Simulation summary

* In2Ga2PSb3 in R3m: SevenNet-l3i5 (machine-learned potential) bulk modulus 37 GPa
* Nb4TaVC2N4 in Cm: MACE-MPA-0 (machine-learned potential) bulk modulus 337 GPa
* cubic gallium(III) phosphide: PET-MAD-S 1.6 (machine-learned potential) bulk modulus 78 GPa; vs expt.: bulk modulus = 89 GPa (cubic)
* MgCd3S2Te2 in #160: PET-OMAD-S (machine-learned potential) bulk modulus 47 GPa